InGaZnO4 with an amorphous structure, O atom (bonded to 1 In and 2 Zn; 3.53 Å from the defect) at interstitial H (charge +1; as a hydroxyl; nearest metals Ga at 2.5 Å, Zn at 2.5 Å, Zn at 2.5 Å, Zn at 2.6 Å and Ga at 3.0 Å) by r2SCAN (remark: such values missed their lab check; a learned potential made the glass) → ¹⁷O C_Q 3.30 MHz, electric-field-gradient (EFG) asymmetry η 0.37